1. tetragonal Sc2Ge (I4/mmm, tetragonal): r2SCAN meta-GGA crystallographic density Dx 4.34 g cm⁻³, ΔE vs. competing phases 60 meV/atom, cohesive energy (E_coh) 4.74 eV atom⁻¹, N(EF) 0.72 per eV per atom
2. BaGa3SbO5 (C2): r2SCAN meta-GGA crystallographic density Dx 5.61 g cm⁻³, ΔE vs. competing phases 58 meV/atom, cohesive energy (E_coh) 4.76 eV atom⁻¹, N(EF) 0.06 per eV per atom